Simulation summary

RhTe6I3 (R-3c, rhombohedral), hydrogen at an interstitial site; r²SCAN+rVV10 with HSE06 band edges; number of singly occupied orbitals in the +1 charge state: 0.00; number of singly occupied orbitals in the 0 charge state: 1; number of singly occupied orbitals in the -1 charge state: 0.00